Calculated properties

PBEsol predicts that Mn$_3$Fe$_3$Ge$_2$ in Pmmn (2:2 superlattice) (remark: doubtful) has a mean distance from Mn to its 8 nearest neighbours of 2.451 Å.